rhombohedral YOF (R-3m) by HSE06 -> κ_lat (a axis, 300 K, HSE06 BTE) 7.04 W m-1 K-1, lattice thermal conductivity κb at room temperature from HSE06 BTE calculations 7.04 W m-1 K-1, lattice part of the thermal conductivity parallel to c at room temperature (Boltzmann transport theory, HSE06 hybrid DFT) 4.61 W m-1 K-1, mean free path above which phonons carry half of the heat at room temperature (Boltzmann transport, HSE06) 16.7 nm, mean lattice contribution to the thermal conductivity at room temperature with all elements monoisotopic (Boltzmann equation, HSE06) 6.23 W m-1 K-1, four-phonon scattering fraction for heat-carrying phonons at room temperature (BTE, HSE06) 7.0 %
Mg2TiS4 (Cmmm) by rev-vdW-DF2 -> density 2.77 g cm⁻³, energy relative to the most stable decomposition products 45 meV atom⁻¹
LiAgCdSnSe2S2 (C2) by r2SCAN -> net magnetization 0.0 Bohr magnetons per atom
SmRhBi (Pnma) by r2SCAN (remark: 4f moments left out) -> net magnetization 0.0 Bohr magnetons per atom
Sc3NiC4 (Immm) by LDA -> density 4.75 g cm⁻³, energy relative to the most stable decomposition products -49 meV atom⁻¹, density of states at the Fermi level 0.26 per eV per atom
BaNi2 (P21/m) by r2SCAN+rVV10 -> highest magnetic moment on any atom 0.51 μ_B, saturation magnetic polarisation Js 0.16 T, absolute spin polarisation at the Fermi level 16 %, energetic preference for ferromagnetism over the lowest-lying alternative ordering 6 meV per magnetic atom
Ti4Re3 (I4/mmm) by PBEsol -> density 11.84 g cm⁻³, energy relative to the most stable decomposition products 36 meV atom⁻¹, density of states at the Fermi level 0.91 per eV per atom
La4RuN5 (Immm) by r2SCAN+rVV10 -> net magnetization 0.1 Bohr magnetons per atom
Li5Cu4V3S12 (P222), temperature: 300 by Boltzmann equation in the hybrid HSE06 -> average lattice thermal conductivity at room temperature from the Boltzmann transport equation (HSE06) 3.76 W m-1 K-1, HSE06 lattice thermal conductivity along the least conductive direction at room temperature 1.98 W m-1 K-1, maximum-to-minimum directional phonon thermal conductivity ratio at room temperature from HSE06 3.3, mean relative phonon linewidth at room temperature (HSE06) 2.6 %, relative coherence contribution to the lattice thermal conductivity at room temperature (BTE, HSE06) 3.63 %
CuRhTe (Pnma) by r2SCAN+rVV10 -> density 9.97 g cm⁻³, energy relative to the most stable decomposition products 233 meV atom⁻¹, cohesive energy per atom 4.19 eV per atom, density of states at the Fermi level 0.39 per eV per atom
Al5O6(NO2)(OH)2 (P-1) by r2SCAN+rVV10 -> E_f -2.5 eV per atom
LiMg6Ga2AlTe9 (Cm) by HSE06 -> calculated SOC-corrected band gap 0.92 eV
GaRuO4 (P21/c) by r2SCAN -> density 6.29 g cm⁻³, energy relative to the most stable decomposition products 5 meV atom⁻¹, cohesive energy per atom 4.88 eV per atom
Ga2Te5 (C2/m) by an independent-particle absorption spectrum (r2SCAN+rVV10, shifted to HSE06's gap) (remark: by direct transitions alone, 0.44 eV above the indirect gap) -> absorption onset (α = 1 μm⁻¹) 1.25 eV
KSr2Ta3O9 (P4/mmm) by r2SCAN -> variation of reflectance R with polarisation at 633 nm 8 points, avg. imaginary dielectric constant from band-to-band transitions (800–2500 nm) 0.3, volume-normalized absorption cross-section of a small spherical particle in water, averaged over λ = 700–1350 nm 54.5 μm² per μm³, volume-normalized absorption cross-section of a small spherical particle in water, averaged over λ = 400–700 nm 4.9 μm² per μm³
KInSb4 (Pnma) by HSEsol -> net magnetization 0.0 Bohr magnetons per atom
MgAl2Se4 (I-42m) by r2SCAN+rVV10 -> E_f -1.1 eV per atom
ErGa6 (P4/nbm) by r2SCAN -> atomic volume 19 Å³/atom
ordered Hf0.5Zr0.5N (R-3m) by r2SCAN -> atomic volume 12 Å³/atom
SrMn2GaAs3 (R3m) by r2SCAN -> highest magnetic moment on any atom 4.12 μ_B, saturation magnetic polarisation Js 0.00 T, absolute spin polarisation at the Fermi level 0.00 %, energetic preference for ferromagnetism over the lowest-lying alternative ordering -138 meV per magnetic atom
Ca2Mg6SnP6 (R-3) by r2SCAN, without spin-orbit coupling, over all directions -> conduction-band effective mass 0.44 m_0
Ni3B (Pnma) by r2SCAN, with independent particles -> extinction coefficient k of the film at 193 nm 1.91, optical constant n of the film at a wavelength of 193 nm 1.69
wurtzite Ge0.5Si0.5 (P63mc) by r2SCAN -> atomic volume 21 Å³/atom
CuGe2N3 (Cmc21) by r2SCANh -> calculated bandgap energy 1.2 eV
suredaite (PbSnS3) by HSE06 -> calculated bandgap energy 1.6 eV; vs measured: band gap = 1.05 eV (orthorhombic)
PbBO3 (R-3c) by r2SCAN -> atomic volume 13 Å³/atom
Li4O(O2) (P-6m2) by r2SCAN -> net magnetization 0.0 Bohr magnetons per atom
RhTaO4 (I41md) by r2SCAN -> E_f -2.2 eV per atom
Sc2Cu2In(2 0 1) surface (P4/mbm) by r2SCAN -> specific surface energy 1.3 J/m^2
MnAl4As4Se (R3m) by HSE06 -> highest magnetic moment on any atom 4.38 μ_B, saturation magnetic polarisation Js 0.00 T, energetic preference for ferromagnetism over the lowest-lying alternative ordering -50 meV per magnetic atom
MgZr3N2Cl6(0001) surface (P3m1) by r2SCAN+rVV10 -> specific surface energy 0.1 J/m^2
CuMg5O6 (C2) by r2SCAN+U -> highest magnetic moment on any atom 0.66 μ_B, saturation magnetic polarisation Js 0.00 T, energetic preference for ferromagnetism over the lowest-lying alternative ordering -22 meV per magnetic atom